| formula | symmetry | theory | density [g/cm³] | mean distance to the nearest neighbour [Å] | lattice constant a [Å] | lattice constant b [Å] | lattice constant c [Å] | mean distance from the Ti site to its 8 nearest neighbours [Å] |
|---|---|---|---|---|---|---|---|---|
| TiMo | Cmmm | DFT-PBEsol | 7.756 | 2.640 | 3.138 | 4.622 | 4.246 | 2.717 |